YRu2P2 in P4/nmm | r2SCAN | density ρ 7.416 g cm⁻³ | average nearest-neighbour interatomic distance 2.484 Å | lattice parameter a 4.138 Å | unit cell dimension c 9.233 Å | mean first-shell distance ⟨R⟩ for the Ru site 2.359 Å
ordered Sn0.5Si1.5O3 in R3, R3 order with 50% unlike pairs | r2SCAN+rVV10 | density ρ 4.034 g cm⁻³ | average nearest-neighbour interatomic distance 1.823 Å | lattice parameter a 4.721 Å | unit cell dimension c 38.26 Å
HfZr2GeS8 in C222 | PBEsol | density ρ 4.081 g cm⁻³ | average nearest-neighbour interatomic distance 2.438 Å | lattice parameter a 7.050 Å | lattice parameter b 11.37 Å | unit cell dimension c 7.005 Å | average Ge-site bond length (6 nearest neighbors) 2.422 Å
RuGeO4 in Cmmm | r2SCAN | density ρ 6.560 g cm⁻³ | average nearest-neighbour interatomic distance 1.912 Å | lattice parameter a 6.291 Å | lattice parameter b 6.363 Å | unit cell dimension c 3.006 Å | average Ge-site bond length (6 nearest neighbors) 1.911 Å
RuAgCo2Al4 in I4/mmm | r2SCAN | density ρ 7.029 g cm⁻³ | average nearest-neighbour interatomic distance 2.480 Å | lattice parameter a 4.006 Å | unit cell dimension c 12.80 Å | average Ag-site bond length (8 nearest neighbors) 2.668 Å
BaLiZnAl in R3m | r2SCAN | density ρ 3.748 g cm⁻³ | average nearest-neighbour interatomic distance 2.804 Å | lattice parameter a 4.558 Å | unit cell dimension c 17.48 Å | average Li-site bond length (6 nearest neighbors) 2.719 Å
LiH3NBr in P21 | HSE06+D3 | density ρ 2.177 g cm⁻³ | average nearest-neighbour interatomic distance 1.434 Å | lattice parameter a 4.074 Å | lattice parameter b 5.727 Å | unit cell dimension c 7.037 Å
Zr4Pt2NiPd in P1, P1 order with 56% unlike pairs | r2SCAN | density ρ 10.33 g cm⁻³ | average nearest-neighbour interatomic distance 2.733 Å | lattice parameter a 6.893 Å | lattice parameter b 7.693 Å | unit cell dimension c 9.391 Å